Computed values

WMoCuLi₂O₈ in P1, No. 1 was studied in PBE, where its formation energy equals -1.89 eV/atom.
AlSi₂TaO₈ in I4̄m2, No. 119 was studied in LDA, where its mean electronic relative permittivity equals 4.118, its long-wavelength refractive index (mean over directions) equals 2.029 and its birefringence (extraordinary less ordinary index) equals 0.078.
Within r2SCAN, an Al_Mg center in perovskite MgKF₃ (1/7 substitution) (remark: doubtful: it includes the strain energy of another functional's geometry) is found to have a substitution energy of 4.29 eV.
Within LDA, ZnHg₃S₂Se₂ in Pmm2, No. 25 is found to have a theoretical band gap of 0.00 eV.